| Compound | Space group | Case | Theory | Remark | Result | expt. |
|---|---|---|---|---|---|---|
| rhombohedral BiSb3Se6 | No. 160 | - | PBE+D3(BJ) | - | lattice parameter a 4.054 Å; c-axis length 56.28 Å | - |
| trigonal HfTiSe4 | No. 164 | - | DFT (LDA) | doubtful: the average over energy may be far from the value at the Fermi level itself, and can even change the other way | density of electronic states g(E) within roughly 0.4 eV on either side of the Fermi level 0.247 states/eV per atom | - |
| orthorhombic Pt5NiGe3Si | No. 38 | - | DFT (r2SCAN) | - | density of electronic states g(E) within roughly 0.2 eV on either side of the Fermi level 0.392 states/eV per atom | - |
| orthorhombic IrCoNiSi6 | No. 44 | (100) surface, 5.7 Å thick | DFT-PBEsol | - | calculated band gap 0.00 eV | - |
| trigonal Al2CS | No. 156 | (11-20) surface, 3.5 Å thick | DFT (LDA) | - | electron affinity 3.77 eV | - |
| triclinic InAl2Sb3 | No. 1 | substitutional Zn impurity at the Al site (site 4 of 4), 1 of 8 replaced | DFT-PBE | - | substitution energy 0.52 eV | - |
| MnP | - | (100)-oriented film, film thickness ~8 Å | DFT (r2SCAN) | - | workfunction 4.97 eV | - |
| cubic Co | No. 225 | (111) surface, 12.0 Å thick | MEAM (force field) | - | surface energy γ 2.09 J m⁻² | Co (Fm-3m): mean surface energy 2.282 J/m² (high temperature, near melting point) |